Calculated properties

[r²SCAN with HSE06's shift] amorphous As26S74 (remark: a learned potential made the glass): n (λ = 1550 nm) = 2.365
[r²SCAN+rVV10] amorphous tantalum barium gallium germanium oxide (Ba/(Ta+Ba+Ga+Ge) = 0.19, Ga/(Ta+Ba+Ga+Ge) = 0.17, Ge/(Ta+Ba+Ga+Ge) = 0.12) (remark: a learned potential made the glass): mass density = 6.525 g/cm3, Young's modulus of elasticity = 73.9 GPa, average cation coordination = 5.84, avg. bond length = 2.181 Å, formation energy per atom = -2.81 eV/atom
[HSE06] amorphous Ge22Sb6Te72 (remark: a learned potential made the glass): calculated energy gap excluding band tails = 1.20 eV
[r2SCAN] amorphous aluminum hafnium oxide (Al0.85Hf0.15O1.575) (remark: a learned potential made the glass): static k value = 10.7